Calculated properties

At the DFT (r2SCAN) level, hexagonal InAg2Mg in P6_3/mmc, No. 194 shows a field gradient Vzz (Mg) of -0.63 ×10²¹ V/m², a field gradient's asymmetry (Mg) of 0.00, a quadrupole coupling size (Mg) of 3.02 MHz, a highest NQR line (Mg) of 0.907 MHz, a field gradient Vzz (Ag) of -2.38 ×10²¹ V/m² and a field gradient's asymmetry (Ag) of 0.00.